First-principles data

Within ωB97M-V/SMD//B3LYP-D4, the first transition state in the aqueous cleavage of the Si-Br bond of Si(SiH3)3-Br (a cluster model of silicon after a halogen's etch) by HF2⁻ (6 further explicit waters, etchant at 1 mol/L, associative path; at this point: Si-F forms) is found to have a Si-Br Wiberg bond order (bond to the leaving group) of 0.71, an IAO atomic charge at the Si centre of 0.19 e, a partial charge on the leaving bromine from intrinsic atomic orbital analysis of -0.43 e and a Wiberg bond index of the forming Si–F bond of 0.11.